First-principles data

Si(CH3)(CHCH2)* → SiCH3* + CH2CH* on the Al/Cu-terminated θ-CuAl2(101) surface
functional: harmonic transition-state theory on rev-vdW-DF2
remark: this method missed its lab check on barriers; the surface itself rearranges
200 °C forward rate constant, log10(k/s⁻¹): 6.8
300 °C forward rate constant, log10(k/s⁻¹): 8.0
400 °C forward rate constant, log10(k/s⁻¹): 8.8
log10 of the reverse reaction rate per site in s⁻¹ at unit coverages and 300 °C: 6.4